Simulation summary

HSE run on Cd2BeS2Te (I-4m2) finished: enthalpy of formation = -0.67 eV atom⁻¹
r²SCAN run on Lu2In (P63/mmc) finished: average volume per atom = 25.9 Å³/atom
DD-r2SCANH run on Hf2N2O (I4/mmm) finished: theoretical lowest direct band-gap energy E_dir = 4.086 eV
HSE run on ordered Sn0.5Ge0.5S0.25Se0.75 (R3m), ε_[11-20] = -0.75%, uniaxial finished: theoretical energy gap = 0.33 eV